Computed values

Compound  Symmetry  System  Functional  Remark  Isotope shift of the harmonic wavenumber (¹⁸O in place of ¹⁶O at the defect's O) [cm-1]  Isotope shift of the harmonic wavenumber (¹⁸O in place of ¹⁶O at an O 1.49 Å from the defect's O) [cm-1]
o-HfO$_{2}$  Pca2$_{1}$  V$_{Hf}$–H$_{i}$, charge -1, C1 symmetry, local vibrational mode: the 3rd highest of 3, mainly a stretch of O-O  r²SCAN  its lab check passed, but had no case like this  -25.4  -22.1